Calculated properties

According to r²SCAN-D4//ωB97X-D3(BJ), dissociative electron attachment to gas-phase GaCl(NH₂)₂ forming NH₂⁻ and GaCl(NH₂) (remark: not checked against measurements) has a thermochemical threshold energy at 0 K of 2.99 eV. At the transition-state theory on r²SCAN+rVV10 level, the reaction RuCpEt(CO)2 → Ru(C5H5)(CO)2* + Et* (RuCpEt(CO)2 = dicarbonyl(cyclopentadienyl)(ethyl)ruthenium) on a-HfO₂ with an OH site density of 6.7 sites/nm² (1.19 nm² periodic slab, gas held at 10 Pa) (remark: this method missed its lab check on sticking probabilities; a lower path may exist; a structure isn't fully relaxed; one patch of a glass that a learned potential made; the product can fall back, so it assumes a further step that takes 1 s; the saddle may be that of another motion; with estimated vibrations) shows a log10 of the net rate per site in s⁻¹, ignoring competing reactions (150 °C) of -19.6, a log10 of the net rate per site in s⁻¹, ignoring competing reactions (250 °C) of -17.6, a log10 of the net rate per site in s⁻¹, ignoring competing reactions (350 °C) of -17.2 and a log10 of the net rate per site in s⁻¹, ignoring competing reactions (450 °C) of -16.9. According to r²SCAN+rVV10, Ca:Hf₀.₅Zr₀.₅O₂ in the antipolar Pbca phase, 3.12 cation% Ca, with compensating V_O on 1.56% of O sites (+3% biaxial strain relative to the polar phase's (001) plane, lowest-energy orientation for this phase, one Zr₁₆Hf₁₅CaO₆₃ SQS cell) (remark: not checked against measurements) has an energy relative to the polar Pca21 film of -34.0 meV per formula unit. According to harmonic transition-state theory on r²SCAN+rVV10//rev-vdW-DF2, the CCHCHCCHCHCH₂CO + O → CCHCHCCHCHCHCO + OH reaction with all species adsorbed on Rh(211) (remark: the same calculation in rev-vdW-DF2 missed its lab check on barriers; the slab's lower magnetic state isn't used) has a log10 of the forward rate constant in s⁻¹ (200 °C, per site at unit coverages) of -1.5, a log10 of the forward rate constant in s⁻¹ (300 °C, per site at unit coverages) of 1.1, a log10 of the forward rate constant in s⁻¹ (400 °C, per site at unit coverages) of 2.9 and a log10 of the backward rate constant in s⁻¹ (300 °C, per site at unit coverages) of -2.1. At the r²SCAN with HSE06 band edges level, a S_O center in HfSiO₄ (space group No. 141) (remark: a further charge may be stable) shows a highest stable charge of 4 e and a lowest stable charge of -2 e. At the r²SCAN+rVV10 level, the anatase polymorph of TiO₂ with substitution of 2 Ti by In and 2 O by F in every 8 formula units (space group P-421m, lowest-energy configuration sampled, fully relaxed at zero pressure) (remark: not checked against measurements) shows a mean bond length of Ti of 1.939 Å, an effective coordination number of Ti of 5.9, a mean bond length of In of 2.104 Å and an effective coordination number of In of 4.8. According to PBE0-D3(BJ)//ωB97X-D3(BJ), the gas-phase dissociative electron attachment e⁻ + BCl2(OH2) → BCl2⁻ + H2O (remark: not checked against measurements) has a thermochemical threshold energy at 0 K of -0.79 eV. According to r²SCAN+rVV10, the band of the symmetric N-C stretch of CH3 bonded to N (mixed with the rock of CH3 bonded to N; one mode per cell) at the reacting site after the step SiMe3(NMe2) → SiMe3* + NMe2* on bare α-Al2O3(0001) (1.4 nm² cell) (remark: such values missed their lab check in r2SCAN+rVV10; the product may have lower forms) has a harmonic wavenumber of 990 cm-1 and a harmonic wavenumber with D in place of H of 847 cm-1. At the rev-vdW-DF2//r²SCAN+rVV10 level, the reaction O(surface) + F2(g) → 2 F(surface) + 1/2 O2(g) on rearranged form of bare β-Ga2O3(010), after replacing 5.1 O per nm² by 2 F each (1.37 nm² cell) (remark: not checked against measurements; a rebuilt layer, which a real surface needn't reach) shows a mean reaction energy (from zero up to this coverage) of -4.83 eV. According to LC-ωPBE-D3(BJ)/SMD//B3LYP-D4, the reaction H₂O + SiH(SiH₃)₂(SiH₂OH) → SiH₂(OH)₂ + SiH₂(SiH₃)₂ in aqueous solution (solutes in molecular (undissociated) form, 1 M in pure water, implicit solvation only) (remark: checked against only a few measurements) has a Gibbs energy of reaction at 25 °C of -94.2 kJ/mol. According to HSE06 on r²SCAN geometries, a Ga atom (bonded to 5 O at 1.90 to 1.97 Å) in amorphous 2:3:1 indium-gallium-zinc oxide (quenched structure 1, no defects) (remark: such values missed their lab check; a learned potential made the glass) has a quadrupole coupling C_Q of ⁷¹Ga of -14.1 MHz. According to DFT (r2SCAN), an Oᵢ center in NiAl (space group No. 221) (most stable site without zero-point energy, O next to 2 Al and 2 Ni, O taken from H2O with release of H2) (remark: not checked against measurements) has a solution energy (without zero-point energy) of 1.94 eV.